{"compound": "stannite Ag2ZnSiSe4", "system": "temperature: 300", "method": "r²SCAN", "maximum directional lattice thermal conductivity at 300 K from the Boltzmann transport equation with r2SCAN [W m⁻¹ K⁻¹]": 0.94, "average LTC at 300 K excluding isotope scattering, from r2SCAN Boltzmann transport calculations [W m⁻¹ K⁻¹]": 0.84, "4ph scattering rate Γ_4ph normalised by the total rate for heat-carrying modes at 300 K (BTE with r2SCAN force constants) [%]": 25.1, "MFP below which phonons contribute 50% of κ_lat at 300 K (r²SCAN, BTE) [nm]": 5.3, "κ_lat along the a axis at 300 K from the phonon Boltzmann equation in r2SCAN [W m⁻¹ K⁻¹]": 0.94, "lattice thermal conductivity along the b axis at 300 K (BTE, r2SCAN) [W m⁻¹ K⁻¹]": 0.94}
{"compound": "Zn4Be3Si3O13", "space_group": "P-43n, cubic", "system": "temperature: 300", "method": "r²SCAN", "maximum directional lattice thermal conductivity at 300 K from the Boltzmann transport equation with r2SCAN [W m⁻¹ K⁻¹]": 18.71, "average LTC at 300 K excluding isotope scattering, from r2SCAN Boltzmann transport calculations [W m⁻¹ K⁻¹]": 19.04, "4ph scattering rate Γ_4ph normalised by the total rate for heat-carrying modes at 300 K (BTE with r2SCAN force constants) [%]": 5.1, "MFP below which phonons contribute 50% of κ_lat at 300 K (r²SCAN, BTE) [nm]": 206.3, "κ_lat along the a axis at 300 K from the phonon Boltzmann equation in r2SCAN [W m⁻¹ K⁻¹]": 18.71, "lattice thermal conductivity along the b axis at 300 K (BTE, r2SCAN) [W m⁻¹ K⁻¹]": 18.71}
{"compound": "NiAs-type MgPo", "space_group": "P63/mmc", "method": "r2SCAN+rVV10", "maximum directional lattice thermal conductivity at 300 K from the Boltzmann transport equation with r2SCAN [W m⁻¹ K⁻¹]": 2.86}
{"compound": "Al2GeO5", "space_group": "Pnma", "system": "temperature: 300", "method": "r²SCAN", "maximum directional lattice thermal conductivity at 300 K from the Boltzmann transport equation with r2SCAN [W m⁻¹ K⁻¹]": 13.93, "average LTC at 300 K excluding isotope scattering, from r2SCAN Boltzmann transport calculations [W m⁻¹ K⁻¹]": 9.40, "4ph scattering rate Γ_4ph normalised by the total rate for heat-carrying modes at 300 K (BTE with r2SCAN force constants) [%]": 19.3, "MFP below which phonons contribute 50% of κ_lat at 300 K (r²SCAN, BTE) [nm]": 55.4, "κ_lat along the a axis at 300 K from the phonon Boltzmann equation in r2SCAN [W m⁻¹ K⁻¹]": 6.04, "lattice thermal conductivity along the b axis at 300 K (BTE, r2SCAN) [W m⁻¹ K⁻¹]": 7.91}
{"compound": "ZnBe2Se3", "space_group": "I-4m2, tetragonal", "system": "temperature: 300, grain: 20", "method": "r2SCAN+rVV10", "maximum directional lattice thermal conductivity at 300 K from the Boltzmann transport equation with r2SCAN [W m⁻¹ K⁻¹]": 27.14, "average LTC at 300 K excluding isotope scattering, from r2SCAN Boltzmann transport calculations [W m⁻¹ K⁻¹]": 26.02, "4ph scattering rate Γ_4ph normalised by the total rate for heat-carrying modes at 300 K (BTE with r2SCAN force constants) [%]": 7.2, "MFP below which phonons contribute 50% of κ_lat at 300 K (r²SCAN, BTE) [nm]": 148.8, "κ_lat along the a axis at 300 K from the phonon Boltzmann equation in r2SCAN [W m⁻¹ K⁻¹]": 27.14, "lattice thermal conductivity along the b axis at 300 K (BTE, r2SCAN) [W m⁻¹ K⁻¹]": 27.14}
{"compound": "MnF2", "space_group": "Pa-3, cubic", "system": "temperature: 300", "method": "r²SCAN", "remark": "without scattering by spins", "maximum directional lattice thermal conductivity at 300 K from the Boltzmann transport equation with r2SCAN [W m⁻¹ K⁻¹]": 3.44, "average LTC at 300 K excluding isotope scattering, from r2SCAN Boltzmann transport calculations [W m⁻¹ K⁻¹]": 3.44, "κ_lat along the a axis at 300 K from the phonon Boltzmann equation in r2SCAN [W m⁻¹ K⁻¹]": 3.44, "lattice thermal conductivity along the b axis at 300 K (BTE, r2SCAN) [W m⁻¹ K⁻¹]": 3.44, "r2SCAN BTE lattice thermal conductivity along c at 300 K [W m⁻¹ K⁻¹]": 3.44, "experiment": "MnF2 (P42/mnm): thermal conductivity 7.7 W/(m K) (single crystal, along a, 300 K)"}
{"compound": "GaGe2Si4As", "space_group": "R3m, rhombohedral", "system": "temperature: 300", "method": "r²SCAN", "maximum directional lattice thermal conductivity at 300 K from the Boltzmann transport equation with r2SCAN [W m⁻¹ K⁻¹]": 59.51, "average LTC at 300 K excluding isotope scattering, from r2SCAN Boltzmann transport calculations [W m⁻¹ K⁻¹]": 59.35, "4ph scattering rate Γ_4ph normalised by the total rate for heat-carrying modes at 300 K (BTE with r2SCAN force constants) [%]": 9.6, "MFP below which phonons contribute 50% of κ_lat at 300 K (r²SCAN, BTE) [nm]": 242.9, "κ_lat along the a axis at 300 K from the phonon Boltzmann equation in r2SCAN [W m⁻¹ K⁻¹]": 59.51, "lattice thermal conductivity along the b axis at 300 K (BTE, r2SCAN) [W m⁻¹ K⁻¹]": 59.51}
{"compound": "HgCd2S3", "space_group": "I-4m2, tetragonal", "system": "temperature: 300", "method": "r2SCAN+rVV10", "maximum directional lattice thermal conductivity at 300 K from the Boltzmann transport equation with r2SCAN [W m⁻¹ K⁻¹]": 1.48, "average LTC at 300 K excluding isotope scattering, from r2SCAN Boltzmann transport calculations [W m⁻¹ K⁻¹]": 1.22, "Γ_4ph/Γ_total of heat-carrying phonons (r2SCAN+vdW, 300 K) [%]": 39, "MFP below which phonons contribute 50% of κ_lat at 300 K (r²SCAN, BTE) [nm]": 6.9, "κ_lat along the a axis at 300 K from the phonon Boltzmann equation in r2SCAN [W m⁻¹ K⁻¹]": 1.48, "lattice thermal conductivity along the b axis at 300 K (BTE, r2SCAN) [W m⁻¹ K⁻¹]": 1.48}
{"compound": "Cu3TaTe4", "space_group": "P-43m", "system": "temperature: 300", "method": "r2SCAN+rVV10", "maximum directional lattice thermal conductivity at 300 K from the Boltzmann transport equation with r2SCAN [W m⁻¹ K⁻¹]": 5.07, "average LTC at 300 K excluding isotope scattering, from r2SCAN Boltzmann transport calculations [W m⁻¹ K⁻¹]": 5.14, "4ph scattering rate Γ_4ph normalised by the total rate for heat-carrying modes at 300 K (BTE with r2SCAN force constants) [%]": 8.3, "MFP below which phonons contribute 50% of κ_lat at 300 K (r²SCAN, BTE) [nm]": 85.5, "κ_lat along the a axis at 300 K from the phonon Boltzmann equation in r2SCAN [W m⁻¹ K⁻¹]": 5.07, "lattice thermal conductivity along the b axis at 300 K (BTE, r2SCAN) [W m⁻¹ K⁻¹]": 5.07}
{"compound": "LiZnGaGeP2S2", "space_group": "P-421m", "method": "r²SCAN", "maximum directional lattice thermal conductivity at 300 K from the Boltzmann transport equation with r2SCAN [W m⁻¹ K⁻¹]": 18.23}
{"compound": "WSeS", "space_group": "P-6m2, hexagonal", "system": "temperature: 300", "method": "r2SCAN+rVV10", "maximum directional lattice thermal conductivity at 300 K from the Boltzmann transport equation with r2SCAN [W m⁻¹ K⁻¹]": 108.07, "average LTC at 300 K excluding isotope scattering, from r2SCAN Boltzmann transport calculations [W m⁻¹ K⁻¹]": 88.76, "4ph scattering rate Γ_4ph normalised by the total rate for heat-carrying modes at 300 K (BTE with r2SCAN force constants) [%]": 3.8, "MFP below which phonons contribute 50% of κ_lat at 300 K (r²SCAN, BTE) [nm]": 287.7, "κ_lat along the a axis at 300 K from the phonon Boltzmann equation in r2SCAN [W m⁻¹ K⁻¹]": 108.07, "lattice thermal conductivity along the b axis at 300 K (BTE, r2SCAN) [W m⁻¹ K⁻¹]": 108.07}
{"compound": "ordered Hg0.25Cd0.75Se", "space_group": "P-4m2, tetragonal", "method": "r2SCAN+rVV10", "maximum directional lattice thermal conductivity at 300 K from the Boltzmann transport equation with r2SCAN [W m⁻¹ K⁻¹]": 0.97}
{"compound": "BeAl2SiN4", "space_group": "I-4, tetragonal", "system": "temperature: 300, grain: 20", "method": "r²SCAN", "maximum directional lattice thermal conductivity at 300 K from the Boltzmann transport equation with r2SCAN [W m⁻¹ K⁻¹]": 135.05, "average LTC at 300 K excluding isotope scattering, from r2SCAN Boltzmann transport calculations [W m⁻¹ K⁻¹]": 132.44, "4ph scattering rate Γ_4ph normalised by the total rate for heat-carrying modes at 300 K (BTE with r2SCAN force constants) [%]": 2.0, "MFP below which phonons contribute 50% of κ_lat at 300 K (r²SCAN, BTE) [nm]": 177.2, "κ_lat along the a axis at 300 K from the phonon Boltzmann equation in r2SCAN [W m⁻¹ K⁻¹]": 135.05, "lattice thermal conductivity along the b axis at 300 K (BTE, r2SCAN) [W m⁻¹ K⁻¹]": 135.05}
{"compound": "CuGe2O5", "space_group": "Pmma, orthorhombic", "system": "temperature: 300", "method": "r2SCAN+rVV10", "remark": "without scattering by spins", "maximum directional lattice thermal conductivity at 300 K from the Boltzmann transport equation with r2SCAN [W m⁻¹ K⁻¹]": 27.94, "average LTC at 300 K excluding isotope scattering, from r2SCAN Boltzmann transport calculations [W m⁻¹ K⁻¹]": 12.13, "κ_lat along the a axis at 300 K from the phonon Boltzmann equation in r2SCAN [W m⁻¹ K⁻¹]": 4.79, "lattice thermal conductivity along the b axis at 300 K (BTE, r2SCAN) [W m⁻¹ K⁻¹]": 27.94, "r2SCAN BTE lattice thermal conductivity along c at 300 K [W m⁻¹ K⁻¹]": 2.99}
{"compound": "MgSn(PO4)2", "space_group": "C2/m, monoclinic", "method": "r²SCAN", "maximum directional lattice thermal conductivity at 300 K from the Boltzmann transport equation with r2SCAN [W m⁻¹ K⁻¹]": 10.58}
{"compound": "Ru2ZrSn", "space_group": "Fm-3m", "system": "temperature: 300", "method": "r²SCAN", "remark": "without scattering by electrons", "maximum directional lattice thermal conductivity at 300 K from the Boltzmann transport equation with r2SCAN [W m⁻¹ K⁻¹]": 26.97, "average LTC at 300 K excluding isotope scattering, from r2SCAN Boltzmann transport calculations [W m⁻¹ K⁻¹]": 37.19, "κ_lat along the a axis at 300 K from the phonon Boltzmann equation in r2SCAN [W m⁻¹ K⁻¹]": 26.97, "lattice thermal conductivity along the b axis at 300 K (BTE, r2SCAN) [W m⁻¹ K⁻¹]": 26.97, "r2SCAN BTE lattice thermal conductivity along c at 300 K [W m⁻¹ K⁻¹]": 26.97}